compound	space group	case	method	remark	result
W₂C	P-31m	rhodium interstitial defect	r2SCAN	-	net Bader charge of rhodium -0.46 e; atomic magnetic moment of rhodium 0 μ_B; relaxation volume ΔV_rel 13.6 Å3; shortest Rh-C interatomic distance 2.15 Å; shortest Rh-W interatomic distance 2.49 Å
Ta	P4₂/mnm	Rhᵢ diffusion	r2SCAN	-	net atomic charge of Rh from Bader analysis, lowest-energy state -1.75 e; Rh magnetic moment in the lowest-energy configuration 0 μ_B; defect relaxation volume in the ground state 18.3 Å3; shortest Rh-Ta distance in the lowest-energy state 2.33 Å
Mo₂C	Pbcn	rhodium interstitial defect	r2SCAN	-	net Bader charge of rhodium -0.58 e; atomic magnetic moment of rhodium 0 μ_B; relaxation volume ΔV_rel 16.3 Å3; shortest Rh-Mo interatomic distance 2.27 Å; shortest Rh-C interatomic distance 2.37 Å
bare Rh(111)	-	surface Rh atom (bonded to 9 Rh, and to C of the adsorbate; 0.1 Å above the adsorbate-free surface's top heavy atom) beside the adsorbed product of the step OMe* → O* + CH3* (earlier: OMe is adsorbed alone), coverage 1.01 per nm²	r2SCAN on r2SCAN+rVV10 geometries	the product may have lower forms	ground-state QTAIM charge of Rh 0.06 e; Bader charge of Rh with the core hole (hole charge included) -0.08 e
NiSi	Pnma	rhodium diffusion by exchange with a vacancy, substitutional on the Ni site, paired with a Ni vacancy, b < a < c setting	r2SCAN	-	net atomic charge of Rh from Bader analysis, lowest-energy state -1.20 e; Rh magnetic moment in the lowest-energy configuration 0 μ_B; defect relaxation volume in the ground state 0.5 Å3; shortest Rh-Si distance in the lowest-energy state 2.32 Å; shortest Rh-Ni distance in the lowest-energy state 2.66 Å